## Os in No. 194, vacancy-assisted Li migration, replacing osmium, with an osmium-site vacancy as its partner
DFT (r2SCAN) results
Bader charge on Li at the saddle point: 0.82 e
μ(Li) at the transition state: 0 μ_B
transition-state relaxation volume: -4.4 Å3
nearest lithium-osmium distance at the transition state: 2.40 Å

## GaEt3 adsorbed on bare rutile SnO2(110), coverage 0.78 per nm², reacted: split into GaC4H10 (on O) and C2H5 (on O), 1 Ga-C bond opened
rev-vdW-DF2//r2SCAN+rVV10 results
remark: not checked against measurements; electrons probably enter the slab's conduction band, so it's sensitive to the cell and method; depends on the slab's thickness; other products may be lower
reactive adsorption energy relative to the gas-phase molecule (negative = exothermic): -3.79 eV

## single Pd dopant replacing a host atom 4.7 Å under the Al(111) surface
rev-vdW-DF2 results
remark: this method missed its lab check on pure metals
E$_f$(Pd_Al) with respect to solid Pd and Al: -1.45 eV

## supported Re_2 cluster on Mo(110) with a half-monolayer (2×1) adlayer of O in 3-fold hollows, lowest-energy motif found, surface reactions not excluded
r2SCAN+rVV10 results
remark: it reacts with the surface, and a lower structure may well be missing
smallest Re-Re separation within the cluster: 2.73 Å
shortest bond length to surface O: 1.79 Å
net atomic charge summed over the cluster, Bader method: 1.17 e
m$_s$ of the cluster (Hirshfeld, net): 0.0 μ_B
cluster/support interaction energy with the isolated cluster kept at its adsorbed geometry (positive for attraction): 10.50 eV

## (0001) surface of LaF$_3$, ligand transfer F* + HBr → Br* + HF, which hands Br to a top La atom (originally bonded to 9 F), surface area of 1.33 nm² per cell
transition-state theory on rev-vdW-DF2//r2SCAN+rVV10 results
remark: r2SCAN+rVV10 missed its lab check on barriers; a lower path may exist; the products lie above the transition state
log10(rate/s⁻¹) per free site, from the gas at 1 Torr and 250 °C: 4.3
log10(rate/s⁻¹) per free site, from the gas at 1 Torr and 350 °C: 4.0
log10(k/s⁻¹) from the adsorbed state at 150 °C: 10.3
log10(k/s⁻¹) from the adsorbed state at 250 °C: 10.6
log10(k/s⁻¹) from the adsorbed state at 350 °C: 10.9

## a-InGaZnO (In:Ga:Zn = 2:1:1), O atom (bonded to 3 In and 1 Zn; 2.86 Å from the defect) at an O vacancy with one H 2.9 Å away (charge -1; as H on metal; the missing O was bonded to 2 In, 1 Ga and 1 Zn; the metals nearest to the vacant site are Ga at 1.6 Å, In at 1.9 Å, Zn at 2.3 Å, In at 2.3 Å and Zn at 3.0 Å)
LAK on r2SCAN geometries results
remark: such values missed their lab check; a learned potential made the glass; it may ionize in a larger cell; metals trap two of the electrons, and in HSE06 such forms are almost never as stable as charge +1
¹⁷O NMR quadrupolar coupling parameter C_Q: -2.73 MHz

## the reaction cyclo[C(CH2CH3)CH2CH2CH2CH]* → cyclo[C(CH2CH3)CH2CH2CHCH]* + H* on Co/Si-terminated CoSi2(110)
harmonic transition-state theory on RPBE//rev-vdW-DF2 results
base-10 logarithm of the per-site reverse rate constant in s⁻¹ at 300 °C and unit coverages: 8.5
log10 of the reactive sticking coefficient at 300 °C: -14.4

## ferroelectric LiNbO$_3$, Pt-for-Nb substitution
r2SCAN with HSE06 band edges results
remark: spin-orbit coupling matters here, and is left out; a charge may not be stable; less sure for a partly filled d or f shell; an unsure finite-size correction; the carriers may be the host's own; the host's gap is unsure
(4+/5+) level relative to the valence band maximum: 0.40 eV
(4+/5+) level's depth below the conduction band minimum: 4.63 eV